First-principles data

## amorphous oxide with a metal composition of In:Ga:Zn = 1:3:2, Ga atom (with a share of the trapped electrons; neighbours O at 1.84, 1.89 and 1.91 Å; nearest metal In at 2.70 Å; 1.37 Å from the defect) at an O vacancy with one H 3.8 Å away (charge -1; as H on metal; the missing O was bonded to 3 Ga; the metals nearest to the vacant site are Ga at 1.4 Å, In at 2.1 Å, Zn at 2.4 Å, Ga at 3.3 Å and Ga at 3.4 Å)
HSE06 on r²SCAN geometries results
remark: such values missed their lab check; a learned potential made the glass; metals trap two of the electrons, and in HSE06 such forms are almost never as stable as charge +1
C_Q (e²qQ/h) of ⁷¹Ga: 15.0 MHz
asymmetry η<sub>Q</sub> of the quadrupole coupling tensor: 0.80